First-principles data

Q: What does DFT (r2SCAN) give for Hf substituting for Zr in anatase-type ZrO2 (I41/amd) (1 in 18)?
A: The lattice constant a is 4.012 Å, the lattice constant c is 10.69 Å, the mean distance from the doped site to its 6 nearest neighbours is 2.086 Å and the change in volume per atom is -0.135 %.

Q: What does DFT-LDA give for tetragonal TiZrHfGeO8 (No. 82)?
A: The electron effective mass is 2.09 electron masses.

Q: What does HSEsol give for Fe substituting for W in 2H-WSe2 (P63/mmc) (under +4.5% of biaxial strain in the (0001) plane, 25% Fe)?
A: The computed gap between filled and empty levels is 0.000 eV, the net spin moment of the cell is 2.025 μB and the largest spin moment on one atom is 2.864 μB.

Task: estimate the HSE06@PBE result for orthorhombic ordered Ga0.8Al0.2As(100) (No. 44) (6.0 Å film).
Answer: computed smallest direct gap 1.144 eV
Measurements on Ga0.8Al0.2As (alloy, F-43m) find a band gap of 1.76 eV (film, low temperature, -400 mV bias, photocurrent onset).

Task: estimate the DFT (PBE) result for zinc-site aluminum (site 1 of 4) in rhombohedral ordered Mg0.2Zn0.8O (No. 160) (25% Al).
Answer: lattice constant a 3.219 Å, lattice constant c 42.51 Å, mean distance from the doped site to its 4 nearest neighbours 1.868 Å and change in volume per atom 2.972 %

Q: What does DFT (PBEsol) give for c-boron nitride(110) (7.7 Å film)?
A: The surface energy is 3.16 J/m².

Q: What does DFT (PBE) give for orthorhombic NiPdGe2(100) (No. 31) (5.3 Å film)?
A: The density of states within about 0.2 eV of the Fermi level is 0.436 states/eV per atom.

Task: estimate the hybrid DFT (HSE06) result for the (11-20) surface of Hg4ZnTe5 (R3m) (4.5 Å film).
Answer: electron affinity 3.45 eV